HSE06 gives strontium pyrotantalate (space group C2/m, monoclinic) a shortest interatomic contact of 1.834 Å.